Simulation summary

Mo1 Pt1 Se4 (C2/m, no. 12) by GFN1-xTB (tight binding) (remark: doubtful: it relaxed to a cell whose proportions differ from the given one's by over 8%) → density of states within about 0.2 eV of the Fermi energy 0.771 states/eV per atom